Simulation summary

Within r2SCAN, Pt on Ge's site at the Lomer edge dislocation in Ge in Fd-3m (Burgers vector 1/2⟨110⟩, line along ⟨110⟩, glide plane (001), core structure: 5/7 ring, one defect per 16.1 Å of line) (remark: the crystal between the cell's cores is strongly sheared) is found to have a distance from Pt to its nearest atom (at the core, charge 0) of 2.37 Å, a Löwdin charge of Pt (at the core, charge 0) of 0.39 e, a distance of its best site from the core's centre (charge 0) of 8.9 Å and an excess Voronoi volume of its best site in the clean core (charge 0) of 2.0 %.